Simulation summary

modified-fluorite ruthenium oxide / r²SCAN+rVV10 / Ru spin moment 0.49 μB